Crystal	Space group	experiment	Theory	Remark	Enthalpy of formation [eV atom⁻¹]
aluminium nitride	Fm-3m	AlN (P63mc): formation enthalpy -76.5 kcal/mol (298 K)	SCAN	-	-1.55
Ta3Nb2VN6	P3	-	MACE-MPA-0 (machine-learned potential)	-	-0.95
SnWO5	Pmn2_1	-	RPBE	-	-1.59
sodium lanthanum disulfide	I4_1/amd	-	PBEsol	-	-1.86
Sr2RuSnO6	P4/mmm	-	PBE	not the ground state	-1.95
FeCo2Mn	C2/m	-	PET-OMat-S (machine-learned potential)	-	0.05
HgMg2STe2	P3m1	-	PET-OMat-S (machine-learned potential)	-	-0.74
ScIn2GaO6	R3	-	r²SCAN	-	-2.37
IrCu3	Cmmm	-	MACE-MPA-0 (machine-learned potential)	-	0.07
AlBNSb	P-6m2	-	rev-vdW-DF2	-	0.27
Ru8CuAl7	I4/mmm	-	BLYP	doubtful: it includes the strain energy of another functional's geometry	-0.48
HfTa2WC4	R3m	-	WC	doubtful: it includes the strain energy of another functional's geometry	-0.59
CrMoO6	P4mm	-	PBEsol	-	-1.75
GaVSe4	Cmmm	-	LDA	doubtful: it includes the strain energy of another functional's geometry	-0.35
BaCoInF7	C2/c	-	PBE+U	-	-3.10
Al3Ge2	P4/mbm	-	PBE	doubtful: it relaxed to a cell whose proportions differ from the given one's by over 8%	0.17
Y2Sc3Ga2N7	Imm2	-	PW91	doubtful: it includes the strain energy of another functional's geometry	-1.27
PbCaZrNbO6	F-43m	-	PBEsol	doubtful: it includes the strain energy of another functional's geometry	-2.73
ordered NiGe0.5Si0.5	P2_1/c	-	PBE	-	-0.40
InAlO3	P6_3/mmc	-	PBEsol	-	-2.38
ordered Ge0.25Si0.75O2	P-4m2	-	PBEsol+D3(BJ)	doubtful: it includes the strain energy of another functional's geometry	-2.40
Au6HgSn	R-3m	-	PBEsol	-	0.01
MgAg2SiS4	I-4	-	BLYP	-	-0.79
rock-salt vanadium(III) nitride	Fm-3m	formation enthalpy -217.3 kJ/mol, or -1.126 eV/atom (B1)	RPBE	-	-0.75